Computed values

[r²SCAN] Cu2Ru4Ta3Ti3 (P-3m1), Sc on the Ti site (Sc_Ti) (14-fold site), 16.7% Sc: D(E) averaged from about 0.4 eV below to about 0.4 eV above EF = 0.491 states/eV per atom
[GGA-PBEsol] NbSiC2 (P63mc), neutral Nb interstitial, 32-atom cell: D(E) averaged from about 0.4 eV below to about 0.4 eV above EF = 0.313 states/eV per atom
[WC] SnCuMg6 (Amm2), In on the Mg site (In_Mg) (site 1 of 4), 16.7% In: D(E) averaged from about 0.4 eV below to about 0.4 eV above EF = 0.383 states/eV per atom
[RPBE] Co2CeSi2 (I4/mmm), neutral Si vacancy (V_Si), 25-atom cell (remark: doubtful: the average over energy may be far from the value at the Fermi level itself, and can even change the other way): D(E) averaged from about 0.4 eV below to about 0.4 eV above EF = 1.452 states/eV per atom
[LAK] Mo3WN4 (P-6m2): D(E) averaged from about 0.4 eV below to about 0.4 eV above EF = 0.339 states/eV per atom
[optB88-vdW] WNbS4 (P-6m2), P on the S site (P_S) (next to 3 W), 2.78% P (remark: doubtful): D(E) averaged from about 0.4 eV below to about 0.4 eV above EF = 0.409 states/eV per atom
[GGA-PBE] Al9NbTaTi (Cm): D(E) averaged from about 0.4 eV below to about 0.4 eV above EF = 0.263 states/eV per atom
[GGA-PBEsol] Si3C (Pmn21), N substituting for C, 1 in 8: D(E) averaged from about 0.4 eV below to about 0.4 eV above EF = 0.170 states/eV per atom